Calculated properties

## Ta₃In [P4/mmm], biaxially strained by -1.2% in the (100) plane
r2SCAN results
lowest optical phonon frequency at Γ (imaginary shown as negative): 110.5 cm-1

## ordered LiAl₀.₅Ga₀.₅I₄ [C2], -1.5% [001] uniaxial strain
r2SCAN results
lowest optical phonon frequency at Γ (imaginary shown as negative): 23.96 cm-1
mean high-frequency relative permittivity: 3.362
long-wavelength index of refraction (isotropic average): 1.834

## VRh [P2/m], +2% biaxial strain in the (001) plane
PET-OMat-S (machine-learned potential) results
lowest optical phonon frequency at Γ (imaginary shown as negative): 107.6 cm-1

## Cd₂Hg₄STe₅ [P3m1], +0.5% [1-100] uniaxial strain
Stillinger-Weber (force field) results
lowest optical phonon frequency at Γ (imaginary shown as negative): 20.60 cm-1

## InAlBAs3 [Cm]
PBEsol results
lowest optical phonon frequency at Γ (imaginary shown as negative): 61.32 cm-1
average lattice thermal conductivity at 300 K: 20.38 W/m·K
κ_l,avg (300 K, no isotope scattering): 20.48 W/m·K

## ordered In₀.₂₅Ga₀.₅Al₀.₂₅As [Pmm2], biaxially strained by +1.6% in the (001) plane, cell otherwise fixed
PET-OMAD-S (machine-learned potential) results
lowest optical phonon frequency at Γ (imaginary shown as negative): 51.61 cm-1

## trigonal FeGa₂S₄
rVV10 results
lowest optical phonon frequency at Γ (imaginary shown as negative): 49.32 cm-1

## MgInBr₂Cl [P4/mmm], +2% [110] uniaxial strain
PBEsol results
lowest optical phonon frequency at Γ (imaginary shown as negative): -31.42 cm-1